compound & space group & case & method & remark & result \\
\hline
α-cristobalite SiO$_2$(101) surface with 4.9 NH$_2$/nm² & - & band of the rock of NH2 bonded to Si (mixed with the motion of the slab's own bonds; 3 modes per cell) at the reacting site before the step N-H* + Hf(NEtMe)4 → N-Hf(NEtMe)3* + HNEtMe, A$_{cell}$ = 1.6 nm² & r2SCAN+rVV10 & not checked against measurements; one of several forms of this termination & IR intensity per cell from the dynamic dipole normal to the surface 9.4 km/mol \\
cubic Cu (copper) & #225 & close-packed A-step edge (square microfacet) on the (111) face, unreconstructed, monatomic step, from vicinal (112), terrace width 5.8 Å & DFT-PBEsol & - & reduction in step energy per period due to relaxation 40 meV; excess broken bonds over the flat terrace per repeat unit of the step edge (bond length ≤ 3.03 Å) 2; repeat distance along the step 2.52 Å; height difference between adjacent terraces 2.06 Å \\
monoclinic hafnium oxide & - & iron-on-hafnium substitution, net magnetization 5 μB (q = +1), 4 μB (q = 0) & HSE06 + one-dimensional multiphonon theory & the spin is unsure; the host also self-traps holes; from an extrapolated curve; near or past the s-wave limit, so it only shows fast capture; such values missed their lab check badly, and real capture can be far faster & σ$_p$(T = 300 K) for direct multiphonon capture of a hole at a defect of charge 0 8.4e-15 cm²; σ$_p$(T = 150 K) for direct multiphonon capture of a hole at a defect of charge 0 7.9e-15 cm²; σ$_p$(T = 450 K) for direct multiphonon capture of a hole at a defect of charge 0 8.7e-15 cm²; direct multiphonon rate coefficient for hole capture at room temperature into the defect with initial charge q = 0 5.6e-08 cm³/s; E$_a$ of the hole-capture cross-section σ$_p$(T) around 300 K (initial charge state q = 0) 0.00 eV \\
an interstitial O2 molecule in amorphous InGaZnO4 of low density (5.24 g/cm³) & - & at a site beside a void where it rests at charge 0 as a triplet O2 molecule, with O bonded to no metal, and O bonded to no metal & HSE06 (relaxed in HSE06) & a learned potential made the glass; not checked against measurements, and a related check on crystals missed; one site in one model; includes a lasting rearrangement of the glass & (2-/0) transition level below the conduction band 0.45 eV; (-/0) acceptor level below the conduction band 0.63 eV; (2-/-) double acceptor level below the conduction band 0.27 eV \\